DFT results

Task: estimate the r²SCAN on r²SCAN+rVV10 geometries result for a slab model of the orthorhombic Pca21 Hf0.5Zr0.5O2 (100) surface (free-standing, 6 cation layers) (polar along c, Hf and Zr ordered in alternate layers, after adsorption of 4 H2O on each face of the 26 Å² cell) (remark: the same calculation in r2SCAN+rVV10 missed its lab check; the bare film is only metastable).
Answer: ΔE per adsorbed H2O with respect to the clean film (negative when adsorption is favored) -1.026 eV